First-principles data

ordered Sn₀.₅Si₀.₅O₂ [P4̄2₁m], neutral silicon monovacancy (V_{Si}), 24-atom cell; r2SCAN; mean outward shift of the defect site's first shell of neighbours: 0.123 Å; largest shift of a host atom: 0.180 Å